Calculated properties

C17H16ClNO2 in P-1, No. 2 by r²SCAN+rVV10 → ΔHf -0.13 eV atom⁻¹